We ran HSE on a regular Si-Si bond near the SiO2/Si(110) interface (model 2) (d = 1.8 Å into Si from interface 2, site coordinated by 1 O and 3 Si atoms) (remark: one site in one model) and found that its shortest distance across the site, Si-Si (charge state 0) is 2.32 Å.